Zr₄GaC₃ [P6₃/mmc], rhodium dissolved at low concentration
functional: GGA-PBEsol
enthalpy of solution of Rh substituting for Ga: 0.15 eV
enthalpy of solution of Rh substituting for Ga at the solubility limit: 1.23 eV
change in supercell volume on replacing one gallium atom with rhodium: -4.6 Å^3